1. CaYPt2Ga4 in Amm2: DFT (r2SCAN) states at Fermi level with spin-orbit coupling 0.40 per eV per atom
2. Sr2Pd2Bi in C2/c: r2SCAN+rVV10 states at Fermi level with spin-orbit coupling 0.40 per eV per atom
3. ZnGa6Sn in P4/mmm: DFT (r2SCAN) states at Fermi level with spin-orbit coupling 0.42 per eV per atom
4. NiCuAu4 in C2/m: DFT (r2SCAN) states at Fermi level with spin-orbit coupling 0.39 per eV per atom
5. Ca2Pt2Bi in C2/c: DFT (r2SCAN) states at Fermi level with spin-orbit coupling 0.41 per eV per atom
6. WMnP2 in P63/mmc: DFT (r2SCAN) states at Fermi level with spin-orbit coupling 0.42 per eV per atom, cohesive energy with spin-orbit coupling 4.90 eV/atom
7. Sr3TiIrO7 in I4mm: DFT (r2SCAN) states at Fermi level with spin-orbit coupling 0.19 per eV per atom
8. Ba6Au5 in Immm: DFT (r2SCAN) states at Fermi level with spin-orbit coupling 0.88 per eV per atom
9. Ba2PdSn2 in C2/m: DFT (r2SCAN) states at Fermi level with spin-orbit coupling 0.35 per eV per atom
10. Y5Al2Bi in I4/mcm: DFT (r2SCAN) states at Fermi level with spin-orbit coupling 0.72 per eV per atom
11. Ti10VSb5 in I422: DFT (r2SCAN) states at Fermi level with spin-orbit coupling 0.80 per eV per atom
12. Ba3InSb2O9 in P-3m1: DFT (r2SCAN) states at Fermi level with spin-orbit coupling 0.05 per eV per atom
13. HfNbMo in Amm2: DFT (r2SCAN) states at Fermi level with spin-orbit coupling 0.89 per eV per atom
14. Zr3TaRu4 in R-3m: DFT (r2SCAN) states at Fermi level with spin-orbit coupling 0.48 per eV per atom, cohesive energy with spin-orbit coupling 6.71 eV/atom
15. RhAuSb6 in C2/m: r2SCAN+rVV10 states at Fermi level with spin-orbit coupling 0.50 per eV per atom
16. YbRhB4 in Pbam: DFT (r2SCAN) states at Fermi level with spin-orbit coupling 0.71 per eV per atom
17. ordered ScHf0.5Ti0.5As2 in P2/m: DFT (r2SCAN) states at Fermi level with spin-orbit coupling 0.35 per eV per atom
18. Ca2SnSbN in P4/mmm: DFT (r2SCAN) states at Fermi level with spin-orbit coupling 0.21 per eV per atom
19. AgMnTe2 in R-3m: DFT (r2SCAN) states at Fermi level with spin-orbit coupling 0.30 per eV per atom
20. CaPt4Sb2 in P42/mnm: DFT (r2SCAN) states at Fermi level with spin-orbit coupling 0.43 per eV per atom
21. BaPtAuSb2 in P21/m: r2SCAN+rVV10 states at Fermi level with spin-orbit coupling 0.29 per eV per atom
22. HfTa3C2As2 in P3m1: DFT (r2SCAN) states at Fermi level with spin-orbit coupling 0.23 per eV per atom
23. NiPdAu in P4/nmm: DFT (r2SCAN) states at Fermi level with spin-orbit coupling 0.55 per eV per atom
24. Ti2Ni2Sb in P4/mbm: DFT (r2SCAN) states at Fermi level with spin-orbit coupling 0.46 per eV per atom
25. YZr3Ir2 in Pmc21: DFT (r2SCAN) states at Fermi level with spin-orbit coupling 0.79 per eV per atom, cohesive energy with spin-orbit coupling 6.39 eV/atom
26. FePa4O10 in I4/m: DFT (r2SCAN) states at Fermi level with spin-orbit coupling 0.78 per eV per atom
27. Pd2CuAu4 in C2/m: DFT (r2SCAN) states at Fermi level with spin-orbit coupling 0.28 per eV per atom
28. Y2FeIrSi2 in P-4m2: DFT (r2SCAN) states at Fermi level with spin-orbit coupling 0.44 per eV per atom, cohesive energy with spin-orbit coupling 5.53 eV/atom
29. Ca2Au3Zn4Sn in P-4m2: DFT (r2SCAN) states at Fermi level with spin-orbit coupling 0.41 per eV per atom
30. Y3Ni3Ir in Cmcm: DFT (r2SCAN) states at Fermi level with spin-orbit coupling 0.63 per eV per atom, cohesive energy with spin-orbit coupling 5.10 eV/atom
31. ZrAgAu in P-6m2: DFT (r2SCAN) states at Fermi level with spin-orbit coupling 0.65 per eV per atom
32. PtZnIn in P-62m: DFT (r2SCAN) states at Fermi level with spin-orbit coupling 0.27 per eV per atom